## ThPbI₆ (space group P3̄1c)
PBEsol results
formation energy per atom: -1.2 eV/atom

## VPd11 (space group Cmmm)
PBEsol results
formation energy per atom: -0.1 eV/atom

## TiFe₃Al₂ (space group P4/mmm)
PBEsol results
formation energy per atom: -0.4 eV/atom

## Fe₂Co₂SiGe (space group Pmn2₁)
PET-OMat-S (machine-learned potential) results
formation energy per atom: -0.3 eV/atom

## Ag₄SnSiS₂Te₄ (space group Cm)
r2SCAN+D3(BJ) results
remark: doubtful: it includes the strain energy of another functional's geometry
formation energy per atom: -0.2 eV/atom

## MgYPt₂ (space group Fm3̄m)
PBEsol results
formation energy per atom: -1.0 eV/atom

## TaRuRhGa (space group I4̄m2)
r²SCAN results
formation energy per atom: -0.6 eV/atom

## BaPt (space group P6₃/mmc)
SCAN results
formation energy per atom: -0.9 eV/atom

## Mg₃ScRu₂Ir₂Zn₄ (space group Cm)
PET-OMat-S (machine-learned potential) results
formation energy per atom: -0.3 eV/atom

## HfV2Ga4 (space group I4/mmm)
r²SCAN results
formation energy per atom: -0.4 eV/atom

## Al₈P₅As₃ (space group Pm)
PBEsol results
formation energy per atom: -0.5 eV/atom

## LaRhSi (space group P2₁3)
LDA results
remark: doubtful: it includes the strain energy of another functional's geometry
formation energy per atom: -0.9 eV/atom